HSE06 (partly with r2SCAN force constants) + T-matrix and Boltzmann transport run on 4H-silicon carbide, Ni replacing Si (Ni_Si), 4H phase, 1×10²⁰ defects/cm³ on Si h sites, -2 charge state, spin moment 2 μB each, excluding scattering by free carriers, isotropic average (remark: the same calculation in r2SCAN missed its lab check on dopants that give free carriers; the defect's scattering is probably a little low; leaves out scattering by the defect's spin or reorientation; from a small supercell, whose images affect the defect strongly) finished: drop in κ_lat at room temperature = 62 %, 300 K thermal resistivity rise due to defects = 3.4 m K/kW